Simulation summary

HSE06 run on In0.244Al0.756As (F-43m), random alloy finished: calculated band-gap energy = 2.07 eV
HSE06 run on CuAl0.375Ga0.625Te2 (I-42d), random alloy finished: calculated band-gap energy = 1.62 eV